r2SCAN run on LaMnCuC (space group P4/nmm) finished: La 5d orbital occupancy per atom = 2.2, occupied La 5d band center relative to the Fermi level = -2.80 eV, La 4f orbital occupancy per atom = 0.2, occupied La 4f band center relative to the Fermi level = -1.97 eV, Mn 3d orbital occupancy per atom = 5.6, occupied Mn 3d band center relative to the Fermi level = -3.05 eV
r2SCAN run on La4Cu2N (space group I4/mmm) finished: La 5d orbital occupancy per atom = 2.1, occupied La 5d band center relative to the Fermi level = -1.51 eV, La 4f orbital occupancy per atom = 0.2, occupied La 4f band center relative to the Fermi level = -1.78 eV, Cu 3d orbital occupancy per atom = 9.7, occupied Cu 3d band center relative to the Fermi level = -3.03 eV
r²SCAN+rVV10 run on LiTl2SrBr5 (space group Cmc21) finished: Tl 6s orbital occupancy per atom = 2.0, DOS-weighted average of E − E_VBM over occupied Tl 6s states = -3.52 eV, Tl 6p orbital occupancy per atom = 0.8, Br 4p orbital occupancy per atom = 5.6, DOS-weighted average of E − E_VBM over occupied Br 4p states = -1.85 eV
r2SCAN run on Bi2Ti2O7 (space group Ima2) finished: O 2p orbital occupancy per atom = 4.9, DOS-weighted average of E − E_VBM over occupied O 2p states = -2.56 eV